r2SCAN run on Sc2Co3Ge5 (Cmc21), dilute Sn solute finished: heat of solution of Sn on Ge's site = 0.16 eV, heat of solution of Sn on Ge's site at saturation = 0.16 eV, change of volume by one atom of Sn on Ge's site = 5.7 Å³